amorphous Ga-Zn oxide (Ga:Zn = 2:1), O atom (bonded to 3 Ga at 1.86 to 1.91 Å), defect-free, quenched sample 3 by r2SCAN with semicore states (remark: such values missed their lab check; a learned potential made the glass) -> C_Q(¹⁷O) 5.25 MHz
a-InGaZnO (In:Ga:Zn = 1:1:2), O atom (bonded to 1 In, 1 Ga and 2 Zn; 2.93 Å from the defect) at interstitial H (charge +1; as a hydroxyl; nearest metals Zn at 2.4 Å, In at 2.6 Å, In at 2.7 Å, Zn at 2.9 Å and Zn at 3.0 Å) by LAK on r2SCAN geometries (remark: such values missed their lab check; a learned potential made the glass) -> C_Q(¹⁷O) 4.36 MHz
a-InGaZnO (In:Ga:Zn = 2:1:3), O atom (neighbours Ga at 1.84 Å (which has 4 O), Ga at 1.86 Å (5 O), Zn at 1.92 Å (3 O); 2.78 Å from the defect) at interstitial H (charge -1; as H on metal; nearest metals Zn at 1.6 Å, Zn at 1.7 Å, Ga at 2.5 Å, Zn at 2.5 Å and Ga at 3.0 Å) by LAK on r2SCAN geometries (remark: such values missed their lab check; a learned potential made the glass; usually not the lowest form at this charge) -> C_Q(¹⁷O) -4.31 MHz, η (EFG) 0.59
a-InGaZnO (In:Ga:Zn = 2:3:1), O atom (bonded to 1 In and 2 Ga; 4.00 Å from the defect) at interstitial H (charge +1; as a hydroxyl; nearest metals Ga at 2.4 Å, Ga at 2.5 Å, Ga at 3.2 Å, Ga at 3.2 Å and In at 3.5 Å) by LAK on r2SCAN geometries (remark: such values missed their lab check; a learned potential made the glass; includes a lasting rearrangement of the glass) -> C_Q(¹⁷O) 3.25 MHz